Computed values

[GGA-PBE] Al2AsSb (P3m1): electron effective mass = 0.13 m_0
[GFN1-xTB (tight binding)] ZrSi7C8 (P3m1, No. 156): electron effective mass = 4.36 m_0
[r2SCAN meta-GGA] B-Ta2O5, (001) in-plane biaxial strain of +1.2% (remark: doubtful): electron effective mass = 2.11 m_0
[GGA-PBEsol] ordered AlP0.5As0.5 (P3m1, No. 156), applied [1-100]–[0001] shear of +1.2% (remark: doubtful): electron effective mass = 0.32 m_0
[GGA-PBEsol] Pb2K2PSb (P3m1, No. 156) (remark: doubtful: the gap is so narrow that the bands may be inverted): electron effective mass = 0.26 m_0
[vdW-DF-C09] SnSi4C5 (P3m1): electron effective mass = 0.33 m_0
[GGA-PBEsol] GaB3N2P2 (P3m1, No. 156): electron effective mass = 0.34 m_0
[GFN1-xTB (tight binding)] AlB3N3P (Cm, No. 8), (001) in-plane biaxial strain of +3% (remark: doubtful): electron effective mass = 0.75 m_0
[r2SCAN meta-GGA] Al3GaIn4N8 (P3m1, No. 156): electron effective mass = 0.16 m_0
[r2SCAN meta-GGA] α-AlH3, -1% strain applied along the [0001] axis: electron effective mass = 0.33 m_0
[DFT-LDA] BiSbSeTe2, atomically thin sheet: electron effective mass = 0.09 m_0
[GGA-PBE] TiSi4C5 (P3m1, No. 156): electron effective mass = 1.13 m_0
[DFT-LDA] Ge2SbScTe5 (P3m1, No. 156) (remark: doubtful: the gap is so narrow that the bands may be inverted): electron effective mass = 0.43 m_0
[PBE+SOC] Sc2Se2Te, atomically thin sheet, ε_biax = +3.6% in plane: electron effective mass = 1.14 m_0
[WC] Sc2AlN3 (Imm2): electron effective mass = 0.92 m_0
[GFN1-xTB (tight binding)] ordered W0.75Mo0.25S2 (Pmm2, No. 25): electron effective mass = 0.82 m_0
[r2SCAN meta-GGA] AgLi5O2S (P4/mmm, No. 123), -1.5% strain applied along the [100] axis (remark: doubtful): electron effective mass = 0.84 m_0
[PW91] InYN2 (P-3m1, No. 164): electron effective mass = 0.31 m_0
[PBE+D3(BJ)] ordered AlP0.6As0.4 (R3m, No. 160), (0001) in-plane biaxial strain of +1.5%: electron effective mass = 0.34 m_0
[GGA-PBEsol] WZrO5 (I4mm, No. 107): electron effective mass = 0.43 m_0
[GGA-PBE] RbScTiO4 (I4mm) (remark: doubtful): electron effective mass = 1.31 m_0
[GGA-PBE] ZnHgCdS3 (P3m1, No. 156): electron effective mass = 0.07 m_0
[GGA-PBE] Pb2OBr2 (Cmmm, No. 65): electron effective mass = 0.19 m_0
[r2SCAN meta-GGA] Ti3SrBa2O9 (Pm, No. 6), (001) in-plane biaxial strain of -1.2%: electron effective mass = 0.65 m_0
[PBE+D3(BJ)] Zn2HgBeTe4 (C2, No. 5): electron effective mass = 0.09 m_0
[GGA-PBEsol] Sr2ZrPbO6 (Pmm2): electron effective mass = 0.29 m_0
[GGA-PBE] NbTaAg2O6 (R-3, No. 148): electron effective mass = 0.45 m_0
[r2SCAN meta-GGA] LuYSi2O7 (C2, No. 5), -0.8% strain applied along the [001] axis: electron effective mass = 0.52 m_0
[GGA-PBEsol] Sc4C2TeSe (R3m) (remark: doubtful): electron effective mass = 0.66 m_0
[PW91] Ti2SrPbO6 (P4mm, No. 99) (remark: doubtful): electron effective mass = 0.63 m_0
[GGA-PBE] SnPbLa2O6 (R-3, No. 148): electron effective mass = 1.10 m_0
[GGA-PBEsol] GaAl3Sb2As2 (Pmm2, No. 25): electron effective mass = 0.08 m_0